Simulation summary

## V11Fe [C2/m], neutral V vacancy (site 4 of 5), 24-atom cell
DFT (r2SCAN) results
mean outward shift of the defect site's first shell of neighbours: -0.111 Å
largest shift of a host atom: 0.116 Å

## Pd2In [#62], (010) face, 6.3 Å thick film
r²SCAN+SOC results
density of states within about 0.2 eV of the Fermi level: 0.434 states/eV per atom

## Ni8SnAs2 [P-1], (001) surface, 12.0 Å film
DFT-PBEsol results
work function: 4.89 eV

## KGeF3, thin film exposing the (100) face, approximately 14 Å thick, indexed in the ordered unit cell, with Cs on the outermost K sites
HISS results
ionization energy: 5.47 eV

## Mg3RuPd2Ge3 [P-62m]
DFT-PBEsol results
density of states within about 0.4 eV of the Fermi level: 0.432 states/eV per atom

## In2SnBi2 [#12]
DFT-PBEsol results
remark: doubtful
density of states within about 0.4 eV of the Fermi level: 0.403 states/eV per atom

## NbW3S6Se2 [#44], substitutional molybdenum impurity at the tungsten site (next to 6 S), substituted fraction x = 1/6
r²SCAN+D3(BJ) results
substitution energy: -0.21 eV

## YPdZnGe2 [I-4m2], Sb substituting for Ge, 1 in 10
BEEF-vdW results
remark: doubtful
substitution energy: 0.63 eV

## LaTaSi3 [#194]
r²SCAN-L results
remark: doubtful: it includes the strain energy of another functional's geometry
formation energy: -0.58 eV per atom

## Pb3Zr2TiO9 [#8], substitutional bismuth impurity at the lead site (7-fold site), substituted fraction x = 1/9
hybrid DFT (HSE06) results
calculated widest gap near the Fermi level: 2.936 eV
calculated gap between filled and empty levels: 0.573 eV
net spin moment of the cell: 1 μB
largest spin moment on one atom: 0.767 μB

## RhCoCu2Al6 [P3m1], (11-20) surface, 4.1 Å film
hybrid DFT (HSE06) results
work function: 4.52 eV

## Mg3Zn2 [#71]
r²SCAN+D3(BJ) results
volume: 18.6 Å³ per atom

## Hf2PtAl2 [#127], neutral platinum self-interstitial, supercell of 40 atoms
optB88-vdW results
density of states within about 0.4 eV of the Fermi level: 0.341 states/eV per atom

## Zr3Ag5, thin film exposing the (110) face, ~7 Å thick, outermost Ag replaced by Zn
DFT (r2SCAN) results
work function: 4.00 eV

## Ag2SiTe3 [Cc]
r²SCAN+D3(BJ)-ATM results
formation energy: -0.08 eV per atom

## Sc4Pt2CuZn, thin film exposing the (11-20) face, thickness ≈ 9 Å, indexed as {110} in the underlying cubic cell, Fe substituted for the outermost Cu
WC results
density of states within about 0.2 eV of the Fermi level: 0.793 states/eV per atom

## Si3Ge2Sn [#8], (010) face, H-terminated 4.0 Å slab
hybrid DFT (HSE06) results
calculated smallest direct gap: 2.612 eV
surface energy relative to the bulk and H2 molecules: 0.189 J/m²

## EuIn4, thin film exposing the (110) face, ~9 Å thick, outermost In replaced by Mg
DFT-PBEsol results
magnetic moment: 1.42 μB per atom

## Al2AsSb [Pm], Cd substituting for Al (site 5 of 6), 8.33% Cd
DFT-PBEsol results
remark: doubtful
net spin moment of the cell: 0.391 μB
largest spin moment on one atom: 0.048 μB

## FeNiTe [P-3m1], sheet, 2 layers
HSEsol results
magnetic moment: 1.20 μB per atom

## NbVGe2Sb2 [#99]
r²SCAN+D3(BJ) results
density of states within about 0.4 eV of the Fermi level: 0.267 states/eV per atom

## Ba3CaTe4 [#13], neutral barium vacancy (site 2 of 3), vs. pure elements, 32 atoms/cell
DFT-PBEsol results
formation energy: 5.90 eV

## Ti7Co6 [R-3m]
SevenNet-0 (machine-learned potential) results
formation energy: -0.40 eV per atom

## Ca2NbN3 [#15], (110) face, 10.8 Å thick film
vdW-DF3-opt2 results
calculated smallest direct gap: 0.999 eV

## α-VIr, (100) face, 8.6 Å thick film
DFT (r2SCAN) results
work function: 4.66 eV

## Si11C [#156]
DFT (LDA) results
density of states within about 0.4 eV of the Fermi level: 0.070 states/eV per atom

## RbGeO6I [#149], (11-20) face, 10.1 Å thick film
r²SCAN+D3(BJ) results
electron affinity: 4.85 eV

## Ru5GeSi4 [#123], (110) face, 8.3 Å thick film
DFT-PBEsol results
work function: 4.96 eV

## GaNbO4 [C2/m], Se substituting for O (site 1 of 4), 1 in 24
optB88-vdW results
remark: doubtful: it includes the strain energy of another functional's geometry
substitution energy: 4.96 eV

## GeNO2 [Pm], Ga substituting for Ge (site 2 of 2), 1 in 8
DFT (LDA) results
net spin moment of the cell: 1 μB
largest spin moment on one atom: 0.345 μB

## ZrGeO4 [#15]
DFT (r2SCAN) results
lattice constant a: 6.897 Å
lattice constant b: 10.59 Å
lattice constant c: 4.878 Å

## BaCuAs [#109], (100) face, 11.0 Å thick film
DFT-PBEsol results
calculated band gap: 0.00 eV